At the r2SCAN+DMFT at 600 K with a fixed double counting level, manganese distannide (MnSn₂) (No. 140) shows a DMFT luminous transmittance of a 10 nm thick metallic film of 13 %, a calculated paramagnetic-state gap in the dynamical mean-field theory calculation of optical properties of 0.0 eV, a DMFT optical spectral weight below 0.5 eV relative to band theory of 124 %, an optical absorption coefficient α at λ = 5000 nm (DMFT) of 30.0 per μm, a DMFT reflectance at 5000 nm of 85 % and a share of incident solar energy absorbed by a flat surface in DMFT of 33.3 %. According to Eliashberg theory (on r2SCAN's linear response, with PBEsol's spin-orbit correction), Al₃IrSc₃Si₂ (No. 189) has an electronic heat capacity coefficient calculated with r2SCAN, after any correction for spin-orbit interaction of 7.48 mJ/(mol K²), a r2SCAN superconducting critical temperature from the anisotropic Eliashberg equations with any spin–orbit coupling (SOC) correction applied of 0.0 K, an electron-phonon mass enhancement parameter λ at the r2SCAN level, after any spin-orbit coupling correction of 0.28, an isotropic Eliashberg T_c (r2SCAN, SOC-corrected where applicable) of 0.0 K, a λ⟨ω²⟩ of 198 meV² and an α²F-weighted log-average phonon energy from r2SCAN, including any correction for SOC of 22.3 meV. According to DD-RSH-CAM with spin-orbit coupling, CdLi₂GeS₄ (No. 31) has a calculated E_g^dir − E_g (DD-RSH-CAM) of 0.00 eV. At the r2SCAN meta-GGA level, AlGeSe3 (P-31m) shows an electronic part of the relative permittivity (ε_el) of 7.57. According to r2SCAN+rVV10, La₅SiTe₄ (No. 87) has an elastic shear modulus of 31 GPa and a Young's modulus of 79 GPa. According to r2SCAN meta-GGA, the (100) surface of L12 Mn₃Sb (No. 221) has a specific surface energy of 1.08 J/m2. At the r2SCAN+U level, Mo₃Fe₂AgO₁₂ (No. 2) shows a bulk modulus K of 51 GPa. According to r2SCAN+rVV10, the (100) surface of RuMoNb₆ (No. 139) has a vacuum work function of 4.50 eV. According to r2SCAN+rVV10, MgTc (P4/nmm) has an elastic shear modulus of 78 GPa and a Young's modulus of 186 GPa. At the HSE06 hybrid DFT level, Au₂SrGeSe₄ (No. 23) shows a calculated smallest direct gap of 1.14 eV. Measurements on InSe (phase not stated) find a formation enthalpy of -28.2 kcal/mol (298 K, combustion calorimetry). According to r2SCAN+rVV10, indium(II) selenide (InSe) (No. 139) has a formation enthalpy of -0.61 eV/atom. According to HSE06 hybrid DFT, CsGaBr4 (Pnma) has a calculated VBM–CBM gap of 4.75 eV. At the r2SCAN meta-GGA level, the (014) surface of TaYN₂ (No. 62) shows a specific surface energy of 2.01 J/m2. At the r2SCAN, with independent particles level, Pd₂YSi₂ (No. 139) shows an optical constant k of the film at 248 nm of 1.67 and an index of refraction of the film at 248 nm of 2.08. At the HSE06 hybrid DFT level, Pt₂Y₆C (No. 12) shows an average volume per atom of 24.7 Å³/atom. According to Eliashberg theory (on r2SCAN's linear response, with PBEsol's spin-orbit correction), hafnium tritelluride (HfTe₃) (No. 11) has a product λ⟨ω²⟩ of EPC constant and mean square phonon frequency in r2SCAN, with any SOC correction of 89 meV² and an α²F-weighted log-average phonon energy from r2SCAN, including any correction for SOC of 9.9 meV.